DFT-r2SCAN predicts that the (100) surface of NbWCr2N2 (P4/nmm) (6.0 Å film) (remark: doubtful) has a density of states N(E) averaged over approximately EF ± 0.2 eV of 0.595 states/eV per atom.

DFT-PBE gives a (11-20) slab of rhombohedral ordered Ga0.4Al0.6P0.6As0.4 (R3m, No. 160) (film 4.0 angstroms in thickness) an electron affinity χ of 3.71 eV.

PBE+D3 predicts that triclinic ordered Sn0.5Si0.25Ge0.25O2 (P1, No. 1) has a V/N of 17.9 Å3/atom.

DFT-r2SCAN predicts that tetragonal O4Pb3Sn (P4mm, No. 99) has a theoretical largest gap near EF of 1.252 eV and a theoretical ε(lowest unoccupied) − ε(highest occupied) of 1.252 eV.

DFT-PBEsol predicts that tetragonal ordered PbMo0.5W0.5O4 (I-4, No. 82) has a formation energy per atom of -1.93 eV per atom.

PET-OMat-S (machine-learned potential) gives a (11-20) slab of hexagonal CrMo3N4 (P-6m2, No. 187) (film 5.6 angstroms in thickness) an E_surf of 1.94 J m-2.

DFT-PBE gives the (010) surface of TiMo (Cmmm) (4.7 Å film) an electron work function of 4.57 eV.

RPBE predicts that a (010) slab of monoclinic AlInO3 (Cc, No. 9) (film 6.1 angstroms in thickness) (remark: doubtful: it includes the strain energy of another functional's geometry) has an E_surf of 1.08 J m-2.

SevenNet-l3i5 (machine-learned potential) predicts that a (111) slab of L12 Co3Ti (film 4.1 angstroms in thickness) has an E_surf of 1.90 J m-2.

PBE+D3(BJ) gives the Fe_Mo defect (site 3 of 4) in trigonal ordered MoS1.25Se0.75 (P3m1, No. 156) (1 in every 12 substituted) a length of lattice vector a of 3.195 Å, a c of 24.48 Å, a mean distance between the dopant and its 6 nearest neighbours of 2.307 Å and a relative change in volume per atom of -0.593 %.

PET-OMat-S+D3(BJ) (machine-learned potential) predicts that monoclinic AlInN4ScY (P2/m, No. 10) has a V/N of 11.6 Å3/atom.

DFT-PBEsol predicts that Ni2AlAs (Pmc21) (remark: without LO-TO splitting) has a highest optical phonon frequency at Γ of 359 1/cm.

DFT (LDA) predicts that the C_N defect (next to 1 Al and 3 In) in monoclinic ordered In0.75Al0.25N (Pm, No. 6) (1 in every 16 substituted) has a net μ_spin per cell of 0.991 μ_B and a largest single-site spin moment (m_max) of 0.438 μ_B.

DFT-PBEsol gives a (001) thin film of Fe2MgO3 (thickness ≈ 13 Å, Co substituted for the outermost Fe) a density of states N(E) averaged over approximately EF ± 0.2 eV of 0.733 states/eV per atom, a spin polarisation of the electronic states near the Fermi level of -84.70 % and a largest single-site spin moment (m_max) of 3.599 μ_B.

DFT-PBEsol predicts that Fe2Ni2Tl2Te3S (C2) (remark: not the ground state) has a net magnetic moment μ of 0.46 Bohr magnetons per atom.

DFT-PBEsol predicts that hexagonal HgSn3 (P63/mmc, No. 194) has a V/N of 25.5 Å3/atom.

Measurements on ZrO2 (phase not stated) find an electron affinity of 2.07 eV. r²SCAN+rVV10 gives a (100) slab of polar orthorhombic zirconium oxide (film 8.0 angstroms in thickness) (remark: doubtful: the cells may differ in a second way, such as a distortion that only some of them made, so their differences needn't come from the stated change) an electron affinity χ of 3.62 eV.

DFT (LDA) gives the V_Ge⁰ defect in trigonal As2Ge2Te5 (P-3m1, No. 164) (36-atom supercell, referenced to the pure elements) (remark: doubtful) a formation energy of 0.35 eV.

DFT-PBE predicts that the V_Ga⁰ defect in cubic ordered Al0.75Ga0.25P (P-43m, No. 215) (periodic cell with 32 atoms) has an average outward displacement of the defect's nearest neighbors of -0.035 Å and a largest host-atom relaxation distance of 0.035 Å.

DFT (LDA) gives triclinic PbC2O4 (lead oxalate) (P-1, No. 2) a harmonic average of the effective mass of holes over crystal directions of 1.473 mₑ.

rev-vdW-DF2 predicts that an atomically thin sheet of monoclinic MoO5Sn (P21/m, No. 11) (2-layer stack) has a cleaving energy of 0.40 J m-2.

optB88-vdW predicts that an atomically thin sheet of trigonal BrPV (P3m1, No. 156) (3-layer stack) (remark: doubtful) has an electron work function of 5.11 eV.

DFT-PBEsol gives orthorhombic ordered HfGe0.5Si0.5O4 (Imm2, No. 44) a harmonic average of the effective mass of holes over crystal directions of 1.786 mₑ and a maximum zone-centre vibrational frequency of the computational cell of 853.2 1/cm.

SCAN gives orthorhombic B4ReTh (Cmmm, No. 65) a theoretical energy gap of 0.00 eV.